Computed values

Crystal & Symmetry & System & Theory & Result \\
\hline
MoSi2-type AlCr$_2$ & - & at 2 gigapascals & GGA-PBEsol & density of electronic states g(E) within roughly 0.2 eV on either side of the Fermi level 0.851 states/eV per atom; ⟨v$_F$⟩ 2.747 10⁵ m/s \\
Li$_8$AuCu & I4$_1$/a, #88 & under biaxial strain of -0.5% in the (001) plane & LDA+SOC & cell volume per atom 14 Å3/atom \\
Pd4Ag2ZnCd & P4/mmm & - & WC & calculated band gap E$_g$ 0.0 eV \\
ScInSe3 & P2/m & - & SevenNet-0+D3(BJ) (machine-learned potential) & formation energy -0.9 eV atom⁻¹ \\
CsYMnCl6 & P312 & - & PET-OMat-S (machine-learned potential) & cell volume per atom 35 Å3/atom \\
Al$_{11}$Cr$_4$ & P$\bar{1}$, #2 & ε_[100] = +3.6%, uniaxial & MACE-MPA-0 (machine-learned potential) & elastic strain energy 9.966 meV/atom; uniaxial stress (tension positive) 5.904 GPa \\
ZrAg$_2$MgSe$_4$ & I$\bar{4}$, #82 & - & r²SCAN & m$_h$* (harmonic average over directions) 1.150 mₑ; shear modulus (VRH average) 9.77 GPa; VRH Young's modulus 27.48 GPa; elastic stiffness coefficient c$_{11}$ 58.06 GPa; elastic stiffness coefficient c$_{12}$ 43.52 GPa \\
HfPdP & P-62m & - & PET-OMat-S (machine-learned potential) & lowest q = 0 optical phonon frequency ν$_{opt}$ (minus sign if imaginary) 79.85 cm^-1 \\